Calculated properties

1. BiSbTe3 (P21/m): r2SCAN and r2SCAN+rVV10 electronic permittivity 22.1, ionic permittivity 49.8, refractive index 4.70, birefringence 1.009, reflectance below the gap 0.421, electronic polarisability 37.1 Å³ per formula unit
2. yttrium bismuth oxide (Y3BiO3) (C2/m), holes: HSE06+SOC Seebeck coefficient at 300 K (doping 1e+18 per cm³) 526 μV/K, Seebeck coefficient at 300 K (doping 1e+19 per cm³) 329 μV/K, Seebeck coefficient at 300 K (doping 1e+20 per cm³) 143 μV/K, Seebeck coefficient at 300 K (doping 1e+21 per cm³) 28 μV/K